According to HSE12, the (010) surface of Al5PAsSb3 in Imm2 (6.3 Å film) has an electron affinity (EA) of 4.80 eV.

At the HSE12 level, the (001) surface of pyrite-type ZnO2 (7.3 Å film) (remark: doubtful: it includes the strain energy of another functional's geometry) shows a surface energy γ of 0.68 J m⁻².

At the DFT-HSE06 level, B2 PdAl in Pm-3m shows a DOS near E_F (about ±0.4 eV) of 0.259 states/eV per atom.

According to AM05, a silicon-on-gallium substitution in RuCoGaGe in F-43m (1 in 8) (remark: doubtful: it includes the strain energy of another functional's geometry) has a substitution energy E_sub of -0.35 eV.

At the PBEsol+D3(BJ) level, CsRbCdPb in Ama2 (remark: doubtful: it includes the strain energy of another functional's geometry) shows an E_f of -0.11 eV per atom.

According to MS2, an aluminum-on-silicon substitution in LaW2Si2C in P4/mmm (1 in 8) has a DOS near E_F (about ±0.4 eV) of 0.442 states/eV per atom.

At the DFT-r2SCAN level, AlB2 in P-3m1 shows a DOS near E_F (about ±0.4 eV) of 0.112 states/eV per atom.

At the DFT-PBEsol level, the (11-20) surface of RbTlI2 in R3m (12.3 Å film) shows an ionization energy of 5.01 eV.